Calculated properties

| Crystal | Symmetry | Case | experimental value | Theory | Remark | Result |
|---|---|---|---|---|---|---|
| KMnO4 | Pnma | - | formation enthalpy = -813 kJ/mol (298 K) | HSE06 | - | formation energy -1.07 eV atom⁻¹ |
| ordered In0.75Al0.25P0.75As0.25 | Cm | neutral As vacancy (site 2 of 2), 32-atom cell | - | TASK | - | total magnetic moment per cell 1 μ_B; largest single-site spin moment (m_max) 0.106 μ_B |
| (100)-oriented NiRu3Y4 surface | I4/mmm | 9.5 Å film | - | PET-OMat-S (machine-learned potential) | - | surface energy per unit area 1.36 J/m2 |
| BaCuPt | P-6m2 | Ga dopant on a Pt site, 1 in 8 | - | PBEsol | doubtful | substitution energy 0.48 eV |
| ordered In0.625Ga0.375Se0.875S0.125 | P1 | - | - | LDA | - | calculated widest band gap in the vicinity of the Fermi level 0.335 eV; calculated energy separation between the highest filled and lowest empty states 0.335 eV |
| KBC4N4 | I41/a | neutral C interstitial, 40-atom cell, from the pure elements | - | LDA | doubtful: it includes the strain energy of another functional's geometry | defect formation enthalpy ΔHf 2.17 eV |
| ordered AgInS0.5Te0.5Se | C2 | - | - | PBEsol | - | atomic volume 27.6 Å3/atom |
| AuPdSb2Sn6 | - | (100)-cut slab, about 12 Å thick (on the ordered crystal's own axes), with In for the outermost Sn | - | PBEsol | doubtful: the cells may differ in a second way, such as a distortion that only some of them made, so their differences needn't come from the stated change | near-Fermi-level density of states (DOS, window half-width ≈ 0.2 eV) 0.404 states/eV per atom |
| NiAuSn4 | P4/mmm | (101) surface, 3.7 Å film | - | BEEF-vdW | doubtful: it includes the strain energy of another functional's geometry | surface energy per unit area 0.43 J/m2 |
| GeLi2PbSe4 | I-42m | - | - | WC | - | mh* (harmonic average over directions) 0.517 m_e |
| Al3In3P5Sb | Pm | Sn dopant on an Al site (site 3 of 3), 1 in 6 | - | r2SCAN | - | cell parameter a 5.775 Å; cell length b 4.152 Å; unit cell dimension c 12.42 Å; average distance from the dopant site to its 4 nearest neighbors 2.611 Å; relative change in volume per atom 2.607 % |
| BeGeAs2 | I-42d | - | - | HSE06 | - | calculated band gap 1.32 eV |